1. Zr3TiSiAl3 [#6]: DFT (PBE) (remark: doubtful) DOS(E_F) 0.622 states/eV per atom
2. Sb2STe2, sheet: PW91 electron affinity χ 4.4 eV
3. Ni4Al2BiSb [#6], under uniaxial strain of +1% in the [001] direction, other dimensions fixed: PET-OMat-S (machine-learned potential) strain energy per atom 0.688 meV atom⁻¹, σ (uniaxial, tension positive) 1.431 GPa
4. Ga2NP [Pm], +2% biaxial strain in the (100) plane, other dimensions held: MACE-MPA-0+D3(BJ) (machine-learned potential) strain energy per atom 6.991 meV atom⁻¹, average in-plane stress (tensile positive) 3.519 GPa
5. ScC2 [#191], in the ScB2 lattice: DFT (PBEsol) ρ_0λ within the basal plane 4.817 10⁻¹⁶ Ω m², bulk resistivity × MFP, c direction 9.185 10⁻¹⁶ Ω m²
6. TaNbS5 [#74], external pressure of 1.5 GPa: PET-OMat-S (machine-learned potential) V/N 25 A^3/atom
7. SiSb2 [#205]: PET-OMAD-S (machine-learned potential) lowest optical phonon frequency at Γ (imaginary shown as negative) 48.83 cm^-1
8. Pb2MgS2Se [P-3m1], +1% biaxial strain in the (0001) plane: r2SCAN+rVV10 strain energy per atom 1.328 meV atom⁻¹, average in-plane stress (tensile positive) 0.921 GPa
9. Ruddlesden–Popper K2NiF4: DFT (PBE) (remark: not the ground state) maximum local spin moment 1.724 μB; vs expt.: ordered moment = 2 μB (K2NiF4 type, for Ni)
10. ScTaPd2Ge2 [R3m]: PET-OMat-S (machine-learned potential) G_H 42.22 GPa, polycrystalline Young's modulus (Hill) 114.3 GPa, elastic modulus C11 201.4 GPa, elastic modulus C12 102.1 GPa, elastic modulus C13 88.72 GPa, elastic modulus C33 211.7 GPa
11. WSiC2 [P3m1], -0.5% uniaxial strain along [11-20]: PET-OMat-S (machine-learned potential) V/N 12 A^3/atom
12. In2Ga6Se5S3 [#156], -2.25% biaxial strain parallel to (0001), zero out-of-plane strain: PET-OMat-S+D3(BJ) (machine-learned potential) strain energy per atom 9.281 meV atom⁻¹, average in-plane stress (tensile positive) -2.832 GPa
13. zinc-blende GeC [#216]: HSE06@PBE theoretical E_g 2.4 eV
14. WTe2, 2D sheet: SCAN valence band maximum below the vacuum level 4.8 eV
15. Sr2ZrSnO6 [#87]: DFT (PBE) theoretical E_g 3.6 eV
16. Pb3CdTe4 [#139]: DFT-LDA E_f -0.3 eV/atom
17. Mg2SSe [#115]: HSE06 hybrid DFT theoretical E_g 3.8 eV
18. HfTaN2 [#38], under uniaxial strain of +1% in the [001] direction: DFT (PBEsol) lattice constant a 5.468 Å, cell length b 9.061 Å, length of lattice vector c 5.299 Å, ρ 14.70 g/cm³, ⟨d_NN⟩ 2.201 Å, shortest Hf–neighbor distance in the first coordination shell 2.219 Å
19. LiBiZr2O6 [#123]: SevenNet-0+D3(BJ) (machine-learned potential) V/N 14 A^3/atom
20. monoclinic HfO2 [P21/c], +3% uniaxial strain along [100]: DFT (PBE) theoretical E_g 3.9 eV; vs expt.: unstrained HfO2 (monoclinic, P21/c): band gap = 6.0 eV (approximate)
21. Y2GeSiO7 [#12], under uniaxial strain of -3% in the [100] direction, other dimensions fixed: HSE06@PBE theoretical direct band gap 6.398 eV
22. Fe2CoNi [P4/mmm]: DFT (PBEsol) net magnetic moment μ 1.9 Bohr magnetons per atom
23. ZnGa2Se4 [#82], in the CdGa2Se4 lattice: PW91 theoretical direct band gap 1.208 eV; vs expt.: unstrained ZnGa2Se4 (defect chalcopyrite, I-4): band gap = 2.2 eV (298 K, approximate)
24. ZnWO4 [#13]: DFT (PBE) (remark: doubtful) directionally averaged hole effective mass (harmonic mean) 1.727 m0